DFT results

Co5Zr4Mg (space group P4/mmm) by r²SCAN => states at the Fermi level per eV per atom of its element (Zr 4d) 0.66, states at the Fermi level per eV per atom of its element (Co 3d) 0.27
AcP5 (space group P2_1/m) by r²SCAN => field gradient Vzz (Ac) 18.1 ×10²¹ V/m², field gradient's asymmetry (Ac) 0.15